First-principles data

In4GaP4As [Cm], neutral As-on-P antisite (As(P)) (site 1 of 4), 30-atom simulation cell
functional: PBE
mean outward shift of the defect site's first shell of neighbours: 0.065 Å
largest shift of a host atom: 0.077 Å

In3AsSb2 [P3m1], neutral Sb vacancy (site 2 of 2), 24-atom cell
functional: PBEsol
mean outward shift of the defect site's first shell of neighbours: -0.287 Å
largest shift of a host atom: 1.008 Å

VSiC2 [P3m1], neutral Si vacancy (Vac(Si)) (site 1 of 2), 32-atom simulation cell
functional: r2SCAN
mean outward shift of the defect site's first shell of neighbours: 0.239 Å
largest shift of a host atom: 0.240 Å

BiSbTe3 [P-1], neutral Te vacancy (V(Te)) (next to 3 Bi and 3 Sb), 30-atom simulation cell
functional: PBE+D3(BJ)
mean outward shift of the defect site's first shell of neighbours: -0.125 Å
largest shift of a host atom: 0.511 Å

Zn2Al5 [C2/m], neutral Al vacancy (next to 10 Al and 2 Zn), 35-atom cell
functional: PBE
mean outward shift of the defect site's first shell of neighbours: -0.054 Å
largest shift of a host atom: 0.094 Å

GaAl2PAs2 [P3m1], neutral Al-on-As antisite (Al(As)) (next to 3 Al and 1 Ga), biaxial ε_∥ = +1.5%, (0001) plane in the ordered lattice's basis, cell size 24 atoms
functional: PBE
mean outward shift of the defect site's first shell of neighbours: 0.082 Å
largest shift of a host atom: 0.106 Å

monoclinic Cr5Te8 [C2/m], neutral Cr vacancy (V(Cr)) (site 2 of 3), 26-atom simulation cell
functional: PBEsol
mean outward shift of the defect site's first shell of neighbours: -0.008 Å
largest shift of a host atom: 0.238 Å

Ge3C [P3m1], neutral Ge vacancy (site 6 of 6), 32-atom cell
functional: PBEsol
remark: doubtful: a label or description may not fit the structure that was computed
mean outward shift of the defect site's first shell of neighbours: -0.016 Å
largest shift of a host atom: 2.069 Å

WMoSe4 [P-6m2], neutral W vacancy (V(W)), 24-atom simulation cell
functional: PBE+D3(BJ)
mean outward shift of the defect site's first shell of neighbours: -0.037 Å
largest shift of a host atom: 0.053 Å

GaAl2N3 [Cmc21], neutral Ga-on-N antisite (Ga(N)) (next to 1 Al and 3 Ga), 24-atom simulation cell
functional: PBEsol
mean outward shift of the defect site's first shell of neighbours: 0.285 Å
largest shift of a host atom: 0.385 Å

Ba2HfZrO6 [Fm-3m], neutral Hf vacancy, 40-atom cell
functional: PBEsol
mean outward shift of the defect site's first shell of neighbours: 0.093 Å
largest shift of a host atom: 0.143 Å

Cd2SeTe [P3m1], neutral Se vacancy (V(Se)), 36-atom simulation cell
functional: PBE
mean outward shift of the defect site's first shell of neighbours: -0.014 Å
largest shift of a host atom: 0.848 Å

PtNi3Si4 [R3], neutral Pt-on-Si antisite (Pt(Si)) (next to 6 Ni, 1 Pt and 6 Si), 32-atom simulation cell
functional: r2SCAN
mean outward shift of the defect site's first shell of neighbours: 0.049 Å
largest shift of a host atom: 0.262 Å

Sn3SiO8 [Cmmm], neutral Sn vacancy (V(Sn)) (site 2 of 2), 24-atom simulation cell
functional: PBE
mean outward shift of the defect site's first shell of neighbours: 0.114 Å
largest shift of a host atom: 0.198 Å

Al6P5N [P31m], neutral N-on-P antisite (site 1 of 2), 36-atom cell
functional: PBE
mean outward shift of the defect site's first shell of neighbours: -0.332 Å
largest shift of a host atom: 0.343 Å

Y3Sc2AlN6 [P3m1], neutral Sc vacancy (V(Sc)) (site 2 of 2), 36-atom simulation cell
functional: PBE
mean outward shift of the defect site's first shell of neighbours: 0.172 Å
largest shift of a host atom: 0.176 Å